[harmonic transition-state theory on rev-vdW-DF2] SiH₂I₂(a) → SiH₂I(a) + I(a) on CoSi(100)-Co/Si (remark: this method missed its lab check on barriers; an adsorbate has partly split; it probably has a faster way to split): log10 of the forward rate constant in s⁻¹ at 200 °C = 11.1, log10 of the forward rate constant in s⁻¹ at 300 °C = 11.3, log10 of the forward rate constant in s⁻¹ at 400 °C = 11.4